Calculated properties

At the r2SCAN level, PbGe2O6 (Pbcn) shows a density of 7.88 g/cc, a ΔE vs. competing phases of 45 meV/atom and a cohesive energy of 4.57 eV per atom.
According to r2SCAN, Sr3O2(SO4) (P-1) has an E_form of -2.6 eV per atom.
According to r2SCAN, Sc2Ir2B (Pmc21) has a net spin moment of 0.0 μB/atom.
According to r2SCAN, MnCo2Ga4 (R-3m) has a spin-spiral energy gain over the lowest collinear state of 0.0 meV per magnetic atom, a twist rate of the spin spiral of 0 ° per nm and a deviation from collinearity of the nearest mutually rotated spins in the spin spiral of 0.00 deg.
At the PBEsol+DMFT at 600 K with a fixed double counting, paramagnetic level, the scandium indium titanium sulfide Sc2In3Ti6S16 (R3m) (double counting: fixed, bands: pbesol, kelvin: 600) shows a DMFT-calculated electronic gap of the paramagnet of 0.0 eV, a m*/m_band (DMFT) of 1.80, a Sommerfeld parameter γ per f.u. in dynamical mean-field theory (DMFT) of 131.2 mJ/(mol K²), a largest long-lived local moment along one axis in paramagnetic DMFT of 0.78 μB and a maximum instantaneous local moment along a single axis (DMFT) of 1.62 μB.
According to r2SCAN+U, Ni2TiSiO6 (P21/c) has a density of 4.59 g/cc and a ΔE vs. competing phases of 58 meV/atom.
According to r2SCAN, Ba2Ti3Sb4 (Ibam) has a computed bandgap of 0.0 eV.
According to r2SCAN+rVV10, AgAuIn2Te4 (P-42m) has a compression modulus of 28 GPa.